AlN (aluminum nitride), Ge$_{Al}$–Ti$_{Al}$ complex, most stable geometry for each charge state
functional: HSE
remark: its two charges lie on unlike sites or axes; not checked against measurements
transition level above valence band (+1/-1): 4.40 eV
pressure coefficient of the transition level's height above the valence band (+1/-1): 19 meV/GPa
pressure coefficient of the transition level's depth below the conduction band (+1/-1): 24 meV/GPa

cubic scandia, V$_{Sc}$ center, Sc site with O coordination number 6 and average bond distance 2.12 Å, supercell moment 1 μB for charge 0, 0 μB for charge -1
functional: HSE
remark: one charge is never the lowest (negative U)
transition level above valence band (0/-1): 2.01 eV
transition level below conduction band (0/-1): 3.69 eV

tetragonal perovskite BTO, Pt$_{Ba}$ center
functional: G0W0 from r2SCAN + r2SCAN relaxation energies
remark: the perfect host is probably unstable at 0 K; spin-orbit coupling matters here, and is left out; less sure for a partly filled d or f shell; the host's gap is unsure; not converged with the cell's size; not checked against measurements
transition level above valence band (+1/0): 1.16 eV

cubic yttria [Ia$\bar{3}$, No. 206], Hf$_{Y}$ center, 6-fold O-coordinated Y site, mean distance 2.28 Å, total magnetic moment 1 μB for q = 0 and 0 μB for q = -1, metastable configuration for q = -1
functional: DD-r2SCAN
remark: the host itself traps this carrier about as well
transition level above valence band (0/-1): 6.45 eV
transition level below conduction band (0/-1): 0.36 eV

an extra Rh atom in amorphous silicon oxycarbide with 9% C and no H, mean over cells' lowest sites
functional: PBEsol on r2SCAN geometries
remark: not checked against measurements; the glass is a bond-switching model; this method may prefer other sites
transition level above valence band (+1/0): 1.66 eV

Ge$_4$SeS$_3$ [P$\bar{1}$, No. 2], In$_{Ge}$ center, ordered alloy, Wyckoff position 2i, coordinated by 3 S at an average distance of 2.44 Å
functional: r2SCAN+rVV10 with HSE06 band edges
remark: this method missed its lab check
transition level above valence band (0/-1): 0.61 eV
transition level below conduction band (0/-1): 1.01 eV

ceria (cerium dioxide) [Fm$\bar{3}$m, No. 225], Sc$_{Ce}$ center, total magnetic moment 1 μB for q = 0 and 0 μB for q = -1
functional: DD-r2SCAN
remark: the host itself traps this carrier about as well
transition level above valence band (0/-1): 0.86 eV
transition level below conduction band (0/-1): 2.74 eV

Zn$_2$SnO$_4$ (zinc orthostannate) [P4$_1$22, No. 91], Be$_{Sn}$ center
functional: DD-RSH-CAM
remark: the host's gap may be too wide
transition level above valence band (+2/+1): 1.95 eV
transition level below conduction band (+2/+1): 2.83 eV
transition level above valence band (-1/-2): 2.87 eV
transition level below conduction band (-1/-2): 1.91 eV